SnZn₂Te₂Se₂ [P2, monoclinic] | GGA-PBEsol | volume 27.9 Å³ per atom